LaRu2Ge2 in I4/mmm by r2SCAN+DMFT at 600 K with a fixed double counting, paramagnetic → paramagnet's gap by DMFT 0.0 eV, mass enhancement by DMFT 1.08, instantaneous local moment by DMFT 1.458 μB